Computed values

When an O atom (neighbours Ga at 1.85 Å (which has 4 O), Ga at 1.87 Å (4 O), Zn at 1.94 Å (3 O); 2.62 Å from the defect) at an O vacancy (charge 0; the missing O was bonded to 2 In, 1 Ga and 1 Zn; nearest metals Zn at 1.7 Å, In at 2.1 Å, In at 2.1 Å, Ga at 2.5 Å and In at 3.3 Å) in amorphous In-Ga-Zn oxide (In:Ga:Zn = 1:2:1) (1 eV broadening, energy scale calibrated to ZnO's measured peak) is calculated with LAK with a full core hole on r2SCAN geometries (remark: not checked against measurements; a learned potential made the glass), the O K-edge absorption intensity at the top of peak 1 of 4 (as a cross section) is 1.04 Mb, the O K-edge XAS peak cross-section (peak 2 of 4) is 0.98 Mb, the peak absorption cross section σ<sub>peak</sub> at the oxygen K edge (3rd peak out of 4) is 0.35 Mb and the O K-edge NEXAFS peak height (absolute cross section, 4th of 4 peaks) is 0.43 Mb. We ran LAK with a full core hole on r2SCAN geometries on an O atom (neighbours Ga at 1.87 Å (which has 4 O), Ga at 1.90 Å (4 O), Ga at 2.03 Å (4 O); 2.38 Å from the defect) at an O vacancy (charge 0; the missing O was bonded to 1 In and 2 Ga; nearest metals Ga at 1.4 Å, In at 1.7 Å, Ga at 2.6 Å, Ga at 3.5 Å and Ga at 3.5 Å) in amorphous In-Ga-O with In:Ga = 1:5 (spectral broadening 1 eV, measured ZnO peak used as the energy calibration standard) (remark: not checked against measurements; a learned potential made the glass; includes a lasting rearrangement of the glass) and found that its O K-edge absorption intensity at the top of peak 1 of 4 (as a cross section) is 0.90 Mb, its O K-edge XAS peak cross-section (peak 2 of 4) is 0.90 Mb, its peak absorption cross section σ<sub>peak</sub> at the oxygen K edge (3rd peak out of 4) is 0.84 Mb and its O K-edge NEXAFS peak height (absolute cross section, 4th of 4 peaks) is 0.38 Mb. We ran LAK with a full core hole on r2SCAN geometries on an O atom (neighbours Ga at 1.86 Å (which has 4 O), Ga at 1.90 Å (4 O), Zn at 2.08 Å (4 O), Zn at 2.11 Å (4 O)) in amorphous Ga-Zn-O with Ga:Zn = 2:1 (quenched structure 2, no defects, broadening of 1 eV, energy axis shifted so the ZnO peak matches experiment) (remark: not checked against measurements; a learned potential made the glass) and found that its O K-edge absorption intensity at the top of peak 1 of 3 (as a cross section) is 1.43 Mb, its O K-edge XAS peak cross-section (peak 2 of 3) is 0.88 Mb and its peak absorption cross section σ<sub>peak</sub> at the oxygen K edge (3rd peak out of 3) is 0.46 Mb. When an O atom (neighbours Ga at 1.79 Å (which has 4 O), Ga at 1.84 Å (5 O), Ga at 2.08 Å (6 O)) in a-In–Ga–Zn–O with cation ratio In:Ga:Zn = 1:4:1 (quenched structure 1, no defects, broadening of 1 eV, energy axis shifted so the ZnO peak matches experiment) is calculated with r2SCAN with a full core hole (remark: not checked against measurements; a learned potential made the glass), the O K-edge absorption intensity at the top of peak 1 of 2 (as a cross section) is 1.03 Mb and the O K-edge XAS peak cross-section (peak 2 of 2) is 1.05 Mb. We ran LAK with a full core hole on r2SCAN geometries on an O atom (neighbours Zn at 1.99 Å (which has 4 O), In at 2.03 Å (5 O), In at 2.08 Å (5 O)) in low-density a-InGaZnO<sub>4</sub> (ρ = 4.75 g/cm³) (quenched structure 7, no defects, broadening of 1 eV, energy axis shifted so the ZnO peak matches experiment) (remark: not checked against measurements; a learned potential made the glass) and found that its O K-edge absorption intensity at the top of peak 1 of 3 (as a cross section) is 0.93 Mb, its O K-edge XAS peak cross-section (peak 2 of 3) is 0.54 Mb and its peak absorption cross section σ<sub>peak</sub> at the oxygen K edge (3rd peak out of 3) is 0.36 Mb. When an O atom (neighbours Ga at 1.87 Å (which has 4 O), Ga at 1.89 Å (4 O), Zn at 2.08 Å (4 O), Zn at 2.10 Å (4 O)) in amorphous Ga-Zn oxide (Ga:Zn = 1:2) (defect-free, quenched sample 7, 1 eV broadening, energy scale calibrated to ZnO's measured peak) is calculated with r2SCAN with a full core hole (remark: not checked against measurements; a learned potential made the glass), the O K-edge absorption intensity at the top of peak 1 of 3 (as a cross section) is 1.20 Mb, the O K-edge XAS peak cross-section (peak 2 of 3) is 1.25 Mb and the peak absorption cross section σ<sub>peak</sub> at the oxygen K edge (3rd peak out of 3) is 0.35 Mb. We ran LAK with a full core hole on r2SCAN geometries on an O atom (neighbours In at 2.06 Å (which has 5 O), In at 2.15 Å (6 O), In at 2.28 Å (6 O), In at 2.42 Å (6 O)) in amorphous In-Ga-O with In:Ga = 2:1 (quenched structure 8, no defects, broadening of 1 eV, energy axis shifted so the ZnO peak matches experiment) (remark: not checked against measurements; a learned potential made the glass) and found that its O K-edge absorption intensity at the top of peak 1 of 3 (as a cross section) is 1.49 Mb, its O K-edge XAS peak cross-section (peak 2 of 3) is 0.60 Mb and its peak absorption cross section σ<sub>peak</sub> at the oxygen K edge (3rd peak out of 3) is 0.51 Mb. When an O atom (neighbours Ga at 1.80 Å (which has 4 O), Ga at 1.85 Å (4 O), In at 2.39 Å (6 O)) in amorphous In-Ga-O with In:Ga = 1:2 (quenched structure 6, no defects, broadening of 1 eV, energy axis shifted so the ZnO peak matches experiment) is calculated with LAK with a full core hole on r2SCAN geometries (remark: not checked against measurements; a learned potential made the glass), the O K-edge absorption intensity at the top of peak 1 of 3 (as a cross section) is 1.41 Mb, the O K-edge XAS peak cross-section (peak 2 of 3) is 0.58 Mb and the peak absorption cross section σ<sub>peak</sub> at the oxygen K edge (3rd peak out of 3) is 0.34 Mb. When an O atom (neighbours Zn at 1.97 Å (which has 4 O), Zn at 2.01 Å (5 O), Zn at 2.01 Å (4 O), In at 2.21 Å (5 O)) in amorphous In-Zn-O with In:Zn = 1:5 (quenched structure 4, no defects, broadening of 1 eV, energy axis shifted so the ZnO peak matches experiment) is calculated with LAK with a full core hole on r2SCAN geometries (remark: not checked against measurements; a learned potential made the glass), the O K-edge absorption intensity at the top of peak 1 of 4 (as a cross section) is 0.82 Mb, the O K-edge XAS peak cross-section (peak 2 of 4) is 0.83 Mb, the peak absorption cross section σ<sub>peak</sub> at the oxygen K edge (3rd peak out of 4) is 0.64 Mb and the O K-edge NEXAFS peak height (absolute cross section, 4th of 4 peaks) is 0.48 Mb. We ran LAK with a full core hole on r2SCAN geometries on an O atom (neighbours Ga at 1.87 Å (which has 4 O), Ga at 1.88 Å (4 O), Ga at 1.92 Å (4 O); 2.9 Å from the defect) at an O vacancy (charge 0; the missing O was bonded to 1 In and 2 Ga; nearest metals Ga at 1.6 Å, In at 1.7 Å, Ga at 2.8 Å, Ga at 3.2 Å and Ga at 3.6 Å) in a-In–Ga–Zn–O with cation ratio In:Ga:Zn = 2:3:1 (spectral broadening 1 eV, measured ZnO peak used as the energy calibration standard) (remark: not checked against measurements; a learned potential made the glass; includes a lasting rearrangement of the glass) and found that its O K-edge absorption intensity at the top of peak 1 of 2 (as a cross section) is 1.44 Mb and its O K-edge XAS peak cross-section (peak 2 of 2) is 1.02 Mb. When the mean spectrum of 8 random O atoms in amorphous In-Zn-O with In:Zn = 5:1 (quenched structure 4, no defects, broadening of 1 eV, energy axis shifted so the ZnO peak matches experiment) is calculated with r2SCAN with half a core hole (remark: not checked against measurements; a learned potential made the glass), the O K-edge absorption intensity at the top of peak 1 of 2 (as a cross section) is 1.06 Mb and the O K-edge XAS peak cross-section (peak 2 of 2) is 0.87 Mb. When an O atom (neighbours In at 2.07 Å (which has 5 O), In at 2.18 Å (6 O), In at 2.18 Å (6 O); 1.93 Å from the defect) at an O vacancy (charge +2; the missing O was bonded to 4 In; nearest metals In at 2.1 Å, In at 2.2 Å, In at 2.5 Å, In at 2.7 Å and In at 3.0 Å) in a-In–Ga–Zn–O with cation ratio In:Ga:Zn = 10:1:1 (spectral broadening 1 eV, measured ZnO peak used as the energy calibration standard) is calculated with r2SCAN with half a core hole (remark: not checked against measurements; a learned potential made the glass; includes a lasting rearrangement of the glass), the O K-edge absorption intensity at the top of peak 1 of 4 (as a cross section) is 1.17 Mb, the O K-edge XAS peak cross-section (peak 2 of 4) is 0.67 Mb, the peak absorption cross section σ<sub>peak</sub> at the oxygen K edge (3rd peak out of 4) is 0.78 Mb and the O K-edge NEXAFS peak height (absolute cross section, 4th of 4 peaks) is 0.51 Mb. We ran r2SCAN with half a core hole on an O atom (neighbours Zn at 1.97 Å (which has 4 O), In at 2.10 Å (6 O), In at 2.14 Å (5 O), In at 2.40 Å (6 O)) in amorphous In-Zn-O with In:Zn = 1:2 (quenched structure 1, no defects, broadening of 1 eV, energy axis shifted so the ZnO peak matches experiment) (remark: not checked against measurements; a learned potential made the glass) and found that its O K-edge absorption intensity at the top of peak 1 of 4 (as a cross section) is 0.98 Mb, its O K-edge XAS peak cross-section (peak 2 of 4) is 0.96 Mb, its peak absorption cross section σ<sub>peak</sub> at the oxygen K edge (3rd peak out of 4) is 0.91 Mb and its O K-edge NEXAFS peak height (absolute cross section, 4th of 4 peaks) is 0.50 Mb. We ran LAK with a full core hole on r2SCAN geometries on an O atom (neighbours Ga at 1.77 Å (which has 4 O), Ga at 1.78 Å (4 O)) in amorphous Ga-Zn-O with Ga:Zn = 1:1 (quenched structure 8, no defects, broadening of 1 eV, energy axis shifted so the ZnO peak matches experiment) (remark: not checked against measurements; a learned potential made the glass) and found that its O K-edge absorption intensity at the top of peak 1 of 4 (as a cross section) is 1.05 Mb, its O K-edge XAS peak cross-section (peak 2 of 4) is 0.41 Mb, its peak absorption cross section σ<sub>peak</sub> at the oxygen K edge (3rd peak out of 4) is 0.46 Mb and its O K-edge NEXAFS peak height (absolute cross section, 4th of 4 peaks) is 0.46 Mb. When an O atom (neighbours Ga at 1.87 Å (which has 4 O), In at 2.19 Å (6 O), In at 2.33 Å (6 O), In at 2.46 Å (7 O)) in amorphous In-Ga-O with In:Ga = 3:1 (quenched structure 7, no defects, broadening of 1 eV, energy axis shifted so the ZnO peak matches experiment) is calculated with r2SCAN with half a core hole (remark: not checked against measurements; a learned potential made the glass), the O K-edge absorption intensity at the top of peak 1 of 3 (as a cross section) is 1.32 Mb, the O K-edge XAS peak cross-section (peak 2 of 3) is 1.27 Mb and the peak absorption cross section σ<sub>peak</sub> at the oxygen K edge (3rd peak out of 3) is 0.45 Mb. We ran r2SCAN with a full core hole on the mean spectrum of 8 random O atoms in amorphous Ga-Zn-O with Ga:Zn = 1:5 (quenched structure 7, no defects, broadening of 1 eV, energy axis shifted so the ZnO peak matches experiment) (remark: not checked against measurements; a learned potential made the glass) and found that its O K-edge absorption intensity at the top of peak 1 of 2 (as a cross section) is 0.88 Mb and its O K-edge XAS peak cross-section (peak 2 of 2) is 0.92 Mb. When an O atom (neighbours Zn at 1.98 Å (which has 4 O), In at 2.10 Å (6 O), Zn at 2.11 Å (5 O), In at 2.15 Å (7 O)) in amorphous In-Zn-O with In:Zn = 2:1 (quenched structure 4, no defects, broadening of 1 eV, energy axis shifted so the ZnO peak matches experiment) is calculated with LAK with a full core hole on r2SCAN geometries (remark: not checked against measurements; a learned potential made the glass), the O K-edge absorption intensity at the top of peak 1 of 3 (as a cross section) is 1.12 Mb, the O K-edge XAS peak cross-section (peak 2 of 3) is 0.75 Mb and the peak absorption cross section σ<sub>peak</sub> at the oxygen K edge (3rd peak out of 3) is 0.49 Mb. When an O atom (neighbours Ga at 1.88 Å (which has 5 O), Zn at 2.07 Å (5 O), In at 2.08 Å (5 O), Zn at 2.27 Å (5 O); 3.16 Å from the defect) at an O vacancy (charge +2; the missing O was bonded to 3 In; nearest metals In at 2.5 Å, In at 2.6 Å, In at 3.0 Å, Zn at 3.2 Å and Zn at 3.4 Å) in a-In–Ga–Zn–O with cation ratio In:Ga:Zn = 3:1:2 (spectral broadening 1 eV, measured ZnO peak used as the energy calibration standard) is calculated with r2SCAN with half a core hole (remark: not checked against measurements; a learned potential made the glass), the O K-edge absorption intensity at the top of peak 1 of 3 (as a cross section) is 1.26 Mb, the O K-edge XAS peak cross-section (peak 2 of 3) is 0.84 Mb and the peak absorption cross section σ<sub>peak</sub> at the oxygen K edge (3rd peak out of 3) is 0.61 Mb. We ran LAK with a full core hole on r2SCAN geometries on an O atom (neighbours Ga at 1.92 Å (which has 3 O), In at 2.13 Å (6 O), In at 2.16 Å (5 O); 3.0 Å from the defect) at an O vacancy (charge 0; the missing O was bonded to 3 In and 1 Ga; nearest metals Ga at 1.4 Å, In at 1.8 Å, In at 2.3 Å, In at 2.9 Å and Ga at 3.7 Å) in a-In–Ga–Zn–O with cation ratio In:Ga:Zn = 3:2:1 (spectral broadening 1 eV, measured ZnO peak used as the energy calibration standard) (remark: not checked against measurements; a learned potential made the glass; the structure isn't a minimum in HSE06) and found that its O K-edge absorption intensity at the top of peak 1 of 3 (as a cross section) is 0.98 Mb, its O K-edge XAS peak cross-section (peak 2 of 3) is 0.71 Mb and its peak absorption cross section σ<sub>peak</sub> at the oxygen K edge (3rd peak out of 3) is 0.70 Mb. When an O atom (neighbours Ga at 1.90 Å (which has 4 O), Zn at 1.94 Å (4 O), Ga at 2.06 Å (5 O), In at 2.41 Å (5 O)) in amorphous In-Ga-Zn oxide (In:Ga:Zn = 1:1:2) (defect-free, quenched sample 8, 1 eV broadening, energy scale calibrated to ZnO's measured peak) is calculated with r2SCAN with half a core hole (remark: not checked against measurements; a learned potential made the glass), the O K-edge absorption intensity at the top of peak 1 of 3 (as a cross section) is 1.21 Mb, the O K-edge XAS peak cross-section (peak 2 of 3) is 1.17 Mb and the peak absorption cross section σ<sub>peak</sub> at the oxygen K edge (3rd peak out of 3) is 0.42 Mb. We ran LAK with a full core hole on r2SCAN geometries on an O atom (neighbours Ga at 1.84 Å (which has 4 O), Ga at 1.89 Å (4 O), Ga at 1.93 Å (4 O)) in a-Ga<sub>2</sub>O<sub>3</sub> (quenched structure 7, no defects, broadening of 1 eV, energy axis shifted so the ZnO peak matches experiment) (remark: not checked against measurements; a learned potential made the glass) and found that its O K-edge absorption intensity at the top of peak 1 of 2 (as a cross section) is 1.02 Mb and its O K-edge XAS peak cross-section (peak 2 of 2) is 1.05 Mb.